Computed values

Calculations on rhombohedral Fe2PBr in #160 with PBEsol yield a density of states N(E) averaged over approximately EF ± 0.2 eV of 0.997 states/eV per atom, a Fermi velocity averaged over the Fermi surface of 1.403 10⁵ m/s, a spin polarisation near the Fermi level of -70.47 % and a highest spin moment of any atom of 3.034 μB.
With PET-MAD-S 1.6 (machine-learned potential), we obtain for monoclinic SnSi3CGe3 in #8 (remark: without LO-TO splitting) a highest optical phonon frequency at Γ of 733 1/cm.